DFT results

Task: estimate the DFT (PBEsol) result for ZnLiPd2Pt4Mg8 [P2/m].
Answer: energy of formation -0.66 eV per atom

Q: What does SevenNet-l3i5 (machine-learned potential) give for YAuOS [Cmme]?
A: The energy of formation is -1.93 eV per atom.

Q: What does PET-OMat-S (machine-learned potential) give for Mg7S5SeTe [R3m]?
A: The energy of formation is -1.29 eV per atom.

Task: estimate the DFT-LDA result for Zn4RhY [F-43m].
Answer: energy of formation -0.61 eV per atom

Task: estimate the DFT (PBEsol) result for Pt2Cr [I4/mmm].
Answer: energy of formation -0.30 eV per atom

Task: estimate the PET-OMat-S (machine-learned potential) result for Mn3Cr5 [Im-3m].
Answer: energy of formation 0.02 eV per atom

Q: What does DFT (PBEsol) give for BiCdIn3 [P21/m]?
A: The energy of formation is 0.03 eV per atom.

Task: estimate the DFT (PBEsol) result for RuCo2TiSi5 [P3m1].
Answer: energy of formation -0.51 eV per atom